CaLaRu2Sn2 in P4mm
functional: HSE
density of states within about 0.4 eV of the Fermi level: 0.422 states/eV per atom

MgZr3N in Pm-3m
functional: r²SCAN
electron-phonon coupling constant λ: 0.381
electrons' mean free path at 300 K: 5.116 nm

MgYCuP2 in Cm
functional: MS-PBEl
volume: 19.1 Å³/atom

ZrNbAs in P4/nmm
functional: r²SCAN
volume: 18.4 Å³/atom